Computed values

Task: estimate the r²SCAN+rVV10 result for chalcopyrite MgGeSb2.
Answer: magnetic moment 0.00 μB per atom

Q: What does rev-vdW-DF2 give for Sr1 Te2 Tl2 (R-3m, #166)?
A: The magnetic moment is 0.00 μB per atom.

Q: What does HSE06 give for Fr1 Nb3 O8 (P2_1/m, #11)?
A: The magnetic moment is 0.00 μB per atom.

Task: estimate the r²SCAN result for Ge1 O2 (Pbca, #61).
Answer: magnetic moment 0.00 μB per atom

Q: What does r²SCAN give for LiY2MgZrN4 (R3m)?
A: The magnetic moment is 0.00 μB per atom.

Task: estimate the r²SCANh result for In1 Nb1 O4 (P2/c, #13).
Answer: magnetic moment 0.00 μB per atom

Task: estimate the optB86b-vdW result for Au6 Br1 Cs2 (P-3, #147).
Answer: magnetic moment 0.00 μB per atom

Task: estimate the r²SCAN result for Pd5 Y1 Zn2 (I4/mmm, #139).
Answer: magnetic moment 0.00 μB per atom

Task: estimate the r²SCAN result for Mn1 O24 Pb8 Ti7 (P4mm, #99) (remark: the magnetic order is undecided).
Answer: magnetic moment 0.07 μB per atom

Q: What does r²SCAN+rVV10 give for H4 Mg3 O1 (R-3m, #166)?
A: The magnetic moment is 0.00 μB per atom.

Task: estimate the r²SCAN+rVV10 result for Be1 Se2 Zn1 (P-4m2, #115).
Answer: magnetic moment 0.00 μB per atom

Task: estimate the r²SCAN result for CuAlTe2 (P-4m2).
Answer: magnetic moment 0.00 μB per atom

Q: What does r²SCAN give for Ca6 Li2 O11 Sc4 (P-3m1, #164) (remark: the magnetic order is undecided)?
A: The magnetic moment is 0.06 μB per atom.

Task: estimate the r²SCAN+rVV10 result for BaPb4Se5 (I4/m).
Answer: magnetic moment 0.00 μB per atom

Task: estimate the r²SCAN+rVV10 result for WAs2Te2 (P3m1).
Answer: magnetic moment 0.00 μB per atom

Task: estimate the r²SCAN+rVV10 result for In2 P1 Te1 (P-3m1, #164).
Answer: magnetic moment 0.00 μB per atom

Q: What does r²SCAN give for Ge2 Si6 Ti1 V3 (C222, #21)?
A: The magnetic moment is 0.00 μB per atom.

Task: estimate the r²SCAN+rVV10 result for CaAlGeCl7 (P3).
Answer: magnetic moment 0.00 μB per atom

Q: What does r²SCAN give for Bi3TiO7 (C2221) (remark: the magnetic order is undecided)?
A: The magnetic moment is 0.03 μB per atom.

Q: What does r²SCAN give for B4 Dy1 Zr1 (P6/mmm, #191) (remark: 4f moments left out)?
A: The magnetic moment is 0.00 μB per atom.

Q: What does r²SCAN give for Ca2InO(OH)3 (P21/m)?
A: The magnetic moment is 0.00 μB per atom.

Task: estimate the r²SCAN result for AgGaSi2As2P2 (C2).
Answer: magnetic moment 0.00 μB per atom

Task: estimate the rev-vdW-DF2 result for Bi1 O2 Tl1 (Cm, #8).
Answer: magnetic moment 0.00 μB per atom

Q: What does r²SCAN give for B4 Re1 Ru1 (P-6m2, #187)?
A: The magnetic moment is 0.00 μB per atom.